Within HSE06 + SOC, electron transport in tetragonal AgAlSiTe4 in I-4, #82 is found to have a S (900 K, doping 1e+18 cm⁻³) of -550 μV K⁻¹, a S (900 K, doping 1e+19 cm⁻³) of -354 μV K⁻¹, a S (900 K, doping 1e+20 cm⁻³) of -174 μV K⁻¹ and a S (900 K, doping 1e+21 cm⁻³) of -80 μV K⁻¹.
Rh2O3(II)-type Fe2O3 in Pbcn was studied in r²SCAN+U, where its Fe RMS displacement per axis at 298 K equals 0.064 Å and its O RMS displacement per axis at 298 K equals 0.069 Å.
Within r²SCAN+rVV10, SrAl2Te4 in I422 (at 600 K) is found to have a phononic part of the thermal conductivity for heat flow along the crystallographic a axis of 0.54 W/(m K), a κ_lat (b axis) of 0.54 W/(m K) and a lattice thermal conductivity along the c axis of 1.4 W/(m K).
rhombohedral rhenium(III) bromide (ReBr3) in R-3m, #166 (300 K) was studied in r²SCAN+rVV10, where its a-axis lattice thermal conductivity of a single 100 nm grain equals 0.54 W/(m K), its intragrain lattice thermal conductivity along b for a grain size of 100 nm equals 0.54 W/(m K) and its lattice thermal conductivity along the c axis within a single 100 nm grain equals 0.32 W/(m K).
monoclinic strontium tantalum oxynitride (SrTaO2N) in Cc, #9 (300 K) was studied in r²SCAN, where its phononic part of the thermal conductivity for heat flow along the crystallographic a axis equals 5.0 W/(m K), its κ_lat (b axis) equals 3.9 W/(m K) and its lattice thermal conductivity along the c axis equals 4.8 W/(m K).
monoclinic CrW2Te2Se4 in Pc, #7 (600 K) was studied in r²SCAN+rVV10, where its size of cubic forces relative to harmonic forces in per cent for classical thermal motion equals 20, its 4ph percentage of the scattering rate of heat-carrying modes equals 9 and its off-diagonal contribution to lattice thermal conductivity in percent equals 1.
Ruddlesden-Popper Sr3Mo2O7 in I4/mmm was studied in r²SCAN, where its shortest Mo–O distance equals 1.98 Å and its shortest Sr–O distance equals 2.43 Å.
Within r²SCAN, In3AlP4 in P-43m is found to have a position of the strongest infrared absorption band of 395 cm-1, a highest infrared intensity among the vibrational modes of 1617 km/mol, a combined IR intensity of all vibrational modes of 3362 km/mol and a highest polar longitudinal optical phonon frequency of 419 cm-1.
Within r²SCAN+rVV10, Sr6N2Te3 in R-3c (at 300 K) is found to have a lattice contribution to the thermal conductivity of 1.6 W/(m K), a lattice thermal conductivity κ_pure of isotopically pure material of 1.6 W/(m K), a κph with boundary scattering for 100 nm grains of 1.3 W/(m K), a phononic thermal diffusivity of 1.2 mm²/s, a volumetric specific heat at constant volume of 1.35 MJ/(m³ K) and a heat-capacity-weighted phonon–phonon linewidth in per cent of frequency of 2.6.
Within r²SCAN, monoclinic Nb2Se in C2/m, #12 (600 K) (remark: metallic, and in good metals electrons carry most of the heat; by r2SCAN, their part is 6.7 W/(m K) at 300 K; the lattice part leaves out scattering by electrons, so may be too high) is found to have a phononic part of the thermal conductivity for heat flow along the crystallographic a axis of 2.5 W/(m K), a κ_lat (b axis) of 5.4 W/(m K) and a lattice thermal conductivity along the c axis of 2.5 W/(m K).
P-type carriers in monoclinic CaZnTi2O6 in C2/c, #15 was studied in HSE06 + SOC, where its S (600 K, doping 1e+18 cm⁻³) equals 757 μV K⁻¹, its S (600 K, doping 1e+19 cm⁻³) equals 559 μV K⁻¹, its S (600 K, doping 1e+20 cm⁻³) equals 362 μV K⁻¹ and its S (600 K, doping 1e+21 cm⁻³) equals 176 μV K⁻¹.
Within HSE06, Al2TiBr8 in C2/c is found to have an ion-clamped dielectric constant of 3.14, a n of 1.77, a birefringence δ of 0.086, a sub-gap reflectivity R of 0.077 and an electronic polarizability αe of 33.3 Å³ per formula unit.
Within r²SCAN+rVV10 and r²SCAN, triclinic Au2SnF8 in P-1, #2 is found to have a ⟨ħω_LO⟩ of 42 meV.
Electrons in AgIn2AsTe2 in I-4m2 was studied in HSE06 + SOC, where its maximum power factor divided by relaxation time at 300 K equals 0.78 ×10¹⁰ W/(m K² s), its maximum power factor divided by relaxation time at 600 K equals 2.3 ×10¹⁰ W/(m K² s) and its maximum power factor divided by relaxation time at 900 K equals 6.9 ×10¹⁰ W/(m K² s).
trigonal BiMgRuO6 in P-31c, #163 was studied in r²SCAN, where its average Bi vibrational frequency ωav equals 135 cm-1, its average Mg vibrational frequency ωav equals 245 cm-1, its average Ru vibrational frequency ωav equals 263 cm-1 and its average O vibrational frequency ωav equals 430 cm-1.
Ca3MnN3 in Cmcm (at 300 K) was studied in r²SCAN, where its a-axis lattice thermal conductivity of a single 100 nm grain equals 4.3 W/(m K), its intragrain lattice thermal conductivity along b for a grain size of 100 nm equals 4.8 W/(m K) and its lattice thermal conductivity along the c axis within a single 100 nm grain equals 6.3 W/(m K).